DFT results

Compound  Symmetry  Theory  Result  lab value
Zr2Ni2GaBi  I-42d  r2SCAN  ΔH_f -0.62 eV/atom  -
Sr2Pd4Ga3Sn  P-4m2  r2SCAN  average Bader volume of Sr 18.6 Å^3; average Bader volume of Pd 23.6 Å^3; average Bader volume of Ga 17.6 Å^3; average Bader volume of Sn 23.0 Å^3  -
RhSb3 (rhodium triantimonide)  Im-3  r2SCAN  G 59.8 GPa; Young modulus 149 GPa; Poisson's coefficient ν 0.25; crystallographic density D_x 7.71 g/cc; bulk modulus 97.5 GPa; universal anisotropy factor A_U 0.12  density = 7.96 g/cm³ (CoAs3 type, bracketed value, consistent with X-ray cell), bulk modulus = 95 GPa (skutterudite)
Ac2FeInO6  C2/m  r²SCAN+U  m_h* (⊥ bc plane) 0.70 m0; effective mass of holes in the c direction 1.3 m0; hole effective mass along the b axis 1.3 m0  -
FeTaSe4  P2/m  r²SCAN+rVV10  average Bader volume of Fe 10.7 Å^3; average Bader volume of Ta 13.2 Å^3; average Bader volume of Se 27.5 Å^3  -
Y5Ir19P12  P-62m  r2SCAN  average QTAIM charge of Y 1.80 e; average QTAIM charge of Ir -0.44 e; average QTAIM charge of P -0.06 e  -
Y2Cu3Ga5  P-4m2  r2SCAN  bulk modulus 98 GPa  -
Pd8AlSb2  Immm  r2SCAN  4d orbital population per Pd atom (occupied states) 9.4; mean energy of the filled palladium 4d states measured from the Fermi level -3.14 eV; 3p orbital population per Al atom (occupied states) 2.0; mean energy of the filled aluminum 3p states measured from the Fermi level -3.90 eV; 5s orbital population per Sb atom (occupied states) 1.5; mean energy of the filled antimony 5s states measured from the Fermi level -10.47 eV  -